Calculated properties

Q: What does GGA-PBEsol give for a superlattice of alternating rutile TiO2 and GeO2 layers in the (100) orientation (2 and 2 cation planes in turn, stress-free, space group Pmn21, the ideal rutile cell's axes) (remark: the same calculation in r2SCAN+rVV10 missed its lab check; undoped rutile TiO2 comes out much too soft)?
A: The soft-mode frequency along a is 255 cm-1, the soft-mode frequency along b is 222 cm-1, the soft-mode frequency along c is 95 cm-1, the soft-mode share of the ionic permittivity along a is 0.72, the soft-mode share of the ionic permittivity along b is 0.55 and the soft-mode share of the ionic permittivity along c is 0.73.

Q: What does optB88-vdW on rev-vdW-DF2 geometries give for an ordered monolayer of the carboxylic acid C9H18O2 (R-COOH → RCOO* + ½ H2, R = octyl) on clean Ru(0001) (molecular coverage 4.54 nm⁻², 2 per periodic cell) (remark: not checked against measurements)?
A: The reaction energy per molecule (from the uncoated surface and the gas, negative if favourable) is -2.32 eV.

Q: What does LAK on r2SCAN geometries give for an O atom (bonded to 1 In and 2 Ga at 1.83 to 2.12 Å) in amorphous In-Ga oxide (In:Ga = 1:2) (defect-free, quenched sample 1) (remark: such values missed their lab check; a learned potential made the glass)?
A: The quadrupole coupling C_Q of ¹⁷O is 5.62 MHz.

Task: estimate the r2SCAN+rVV10 result for the etch step *NbCl2 + *Cl → NbCl3(g) (the Nb is an adatom, and takes Cl from the terrace) on Nb(110) with 4.9 Cl per nm² on its terrace (1.23 nm² cell) (remark: the open-shell product is less sure).
Answer: zero-point correction to the reaction energy (to the separated products) -0.05 eV

Task: estimate the r2SCAN ΔSCF result for a random atom in In-Zn-O in the amorphous phase (In:Zn at. ratio 1:5) (without defects) (remark: not checked against measurements; a learned potential made the glass).
Answer: core-level Zn 2p binding-energy shift (relative to its element's mean in the defect-free film, lowest of 4 sites) -0.19 eV, core-level Zn 2p binding-energy shift (relative to its element's mean in the defect-free film, highest of 4 sites) 0.25 eV and scatter (1σ) of the core-level Zn 2p binding-energy shift (over 4 sites) 0.19 eV

Q: What does a collision-limit estimate on PBE0-D3(BJ) give for the gas-phase reaction TaCl4(SH) → TaCl4 + SH (remark: not checked against measurements)?
A: The log10 of an upper bound on the high-pressure rate constant in s⁻¹ (200 °C) is -12.6, the log10 of an upper bound on the high-pressure rate constant in s⁻¹ (300 °C) is -7.3 and the log10 of an upper bound on the high-pressure rate constant in s⁻¹ (400 °C) is -3.6.

Q: What does r2SCAN+rVV10 give for cubic zinc-blende AlN with 33.3% of the cations substituted by Ga (unstressed, disorder represented by a single Al32Ga16N48 quasirandom cell)?
A: The lattice constant a is 4.406 Å.

Q: What does ωB97M-V/SMD//B3LYP-D4 with no outer waters and a literature proton hydration energy give for the cathodic half-reaction converting [Mo(OH)3(H2O)3]⁺ to neutral [Mo(OH)3(H2O)3] in aqueous media (remark: this method missed its lab check; the method's mean absolute error on like measurements is 0.49 V)?
A: The standard reduction potential vs SHE is -0.50 V.

Task: estimate the rev-vdW-DF2 result for splitting of chemisorbed WF2 into adsorbed WF and a fluorine adatom on Si-terminated WSi2(112) with the tetragonal structure (remark: this method puts whole depositions too far uphill).
Answer: reaction energy (each species adsorbed separately) -1.30 eV

Task: estimate the rev-vdW-DF2//r2SCAN+rVV10 result for HfCl4 adsorbed on a full inhibitor layer of (dimethylamino)trimethylsilane (bound by SiMe3(NMe2) + H* → SiC3H9* + C2H7N; 2.0 per nm²) on β-Si3N4(0001) with 6.0 × 10¹⁴ cm⁻² OH and 6.0 × 10¹⁴ cm⁻² NH (1.50 nm² of surface per supercell) (remark: not checked against measurements; the slab has a lower form).
Answer: molecular adsorption energy (negative if bound) -0.25 eV

Task: estimate the ωB97M-V/SMD//B3LYP-D4 with 12 explicit outer waters result for [WOF3(H2O)2](aq) (spin-1/2 octahedral complex).
Answer: total intrinsic atomic orbital charge on the outer waters 0.26 e

Q: What does ωB97X-D3(BJ) give for the homogeneous gas reaction in which MoBr4 and AlCl3 swap ligands to yield MoBr3Cl and AlBrCl2?
A: The Mo-Cl distance (new bond in the first product) is 2.22 Å, the Mo-Cl Mayer bond order (new bond in the first product) is 1.13, the Hirshfeld charge on the Mo in the first product is 0.52 e, the Al-Br distance (new bond in the second product) is 2.22 Å, the Al-Br Mayer bond order (new bond in the second product) is 1.27 and the Hirshfeld charge on the Al in the second product is 0.51 e.

Task: estimate the HSE result for Mg at the Hf position next to a missing O atom in monoclinic hafnium(IV) oxide (global-minimum configuration found for each charge state) (remark: not checked against measurements).
Answer: lowest principal value of the elastic dipole (positive if it expands the crystal) (charge -2, Fermi level at the valence band top) -4.9 eV, middle principal value of the elastic dipole (positive if it expands the crystal) (charge -2, Fermi level at the valence band top) -3.0 eV and highest principal value of the elastic dipole (positive if it expands the crystal) (charge -2, Fermi level at the valence band top) 6.1 eV

Task: estimate the RPBE on rescaled r2SCAN geometries result for a freestanding 0.87-nm-thick (111)-oriented thin film of TiSi2 (titanium disilicide) [Fddd] (a < b < c setting, 14 atomic planes, Si-terminated top and bottom, as-cut spacing of 0.28 Å to the next Si plane, 300 K, I ∥ [10-1]) (remark: not checked against measurements; partly reconstructed from the ideal cut).
Answer: ballistic conductance per width (Fermi level shifted by -0.2 eV) 5.16 G₀/nm, ballistic conductance per width (Fermi level shifted by -0.1 eV) 4.54 G₀/nm, ballistic conductance per width (Fermi level shifted by +0.1 eV) 4.34 G₀/nm and ballistic conductance per width (Fermi level shifted by +0.2 eV) 4.06 G₀/nm

Q: What does LAK on r2SCAN geometries give for an In atom (neighbours O at 2.11, 2.14, 2.14, 2.23 and 2.25 Å; nearest metal In at 2.96 Å; 3.76 Å from the defect) at an O vacancy (charge +2; the missing O was bonded to 4 In and 1 Ga; nearest metals Ga at 2.2 Å, In at 2.2 Å, In at 2.4 Å, In at 2.5 Å and In at 2.6 Å) in In-Ga-O in the amorphous phase (In:Ga at. ratio 3:1) (remark: such values missed their lab check, which had only other elements; a learned potential made the glass; includes a lasting rearrangement of the glass; the sign means little, as η is near 1)?
A: The quadrupole coupling C_Q of ¹¹⁵In is -203 MHz and the field-gradient asymmetry η is 0.94.

Q: What does r²SCAN give for wurtzite GaN with Be on 12.5% of the cation sites and compensating vacancies on 4.17% of the N sites (stress-free, one quasi-random Ga42Be6N46 cell) (remark: not checked against measurements)?
A: The static permittivity perpendicular to c (at fixed strain) is 9.33 and the static permittivity along c (at fixed strain) is 10.27.